Simulation summary

| Crystal | Case | Method | Remark | Oxygen-17 quadrupolar coupling C_Q [MHz] | EFG tensor asymmetry |
|---|---|---|---|---|---|
| amorphous InGaZnO₄ with a low mass density of 4.75 g cm⁻³ | O atom (bonded to 1 In, 1 Ga and 1 Zn at 1.80 to 2.11 Å), pristine, quenched model 2 | r2SCAN | such values missed their lab check; a learned potential made the glass; the sign means little, as η is near 1 | 4.17 | 0.91 |